DFT results

CaNiCuAs2 (I-4m2) was studied in r2SCAN, where its wavelength of the reflectance dip equals 400 nm and its reflectance at the dip equals 33 %.
Within r2SCAN, Hf2MnSi2 (C2/m) is found to have an electronic density of states N(E_F) with SO coupling of 0.53 per eV per atom and a cohesive energy including spin-orbit coupling of 5.65 eV atom⁻¹.
Ti2TaV2B6 (Cmmm) was studied in r2SCAN, where its R(450 nm) equals 47 %, its R(550 nm) equals 51 %, its R(633 nm) equals 52 % and its R(650 nm) equals 52 %.
Sr2LaRuO6 (P21/c) was studied in r2SCAN, where its bulk modulus B_0 equals 134 GPa.
Within r2SCAN, Nb12In3Ga (Pmmm) is found to have an EFG V_zz (Ga) of -1.85 ×10²¹ V/m², an electric field gradient asymmetry η at the gallium nucleus of 0.40, a Ga quadrupolar coupling constant C_Q (absolute value) of 7.65 MHz and a position of the highest-frequency peak in the gallium NQR spectrum of 3.92 MHz.
Within r2SCAN, RhPt3 (I4/mmm) is found to have a μ_0M of 0.40 T and a spin polarization ratio at the Fermi level of 7 %.
B2 ScAl (Pm-3m) was studied in r2SCAN (remark: metallic, and in good metals electrons carry most of the heat), where its electronic contribution to the thermal conductivity at room temperature (Wiedemann–Franz law) equals 50 W m⁻¹ K⁻¹, its bulk modulus divided by modulus of rigidity equals 1.75, its longitudinal speed of sound equals 6.81 km s⁻¹, its speed of sound (transverse waves) equals 3.88 km s⁻¹, its Debye sound velocity v_D equals 4.31 km s⁻¹, its θ_D equals 480 K and its κ_ph,min equals 1.1 W m⁻¹ K⁻¹.
Within r2SCAN, KLi2Cu2As2 (R-3m) is found to have a formation enthalpy of -0.53 eV atom⁻¹.
Within HSE06, LiAmVF6 (P-31c) is found to have a theoretical minimum vertical gap between the valence and conduction bands of 0.65 eV.
Within r2SCAN+rVV10, TlPdPS4 (I4/mcm) is found to have a conduction-band effective mass of 0.80 m0.
Sc3Pd2Au2 (C2/m) was studied in r2SCAN, where its first-neighbor distance r(Sc–Pd) equals 2.67 Å and its first-neighbor distance r(Sc–Au) equals 2.79 Å.
Within r2SCAN, Sr2CaSn5 (Cmcm) is found to have a Sr 4d contribution to N(E_F) in states per eV per Sr atom of 0.36, a Ca 3d contribution to N(E_F) in states per eV per Ca atom of 0.29, a Sn 5s contribution to N(E_F) in states per eV per Sn atom of 0.028 and a Sn 5p contribution to N(E_F) in states per eV per Sn atom of 0.34.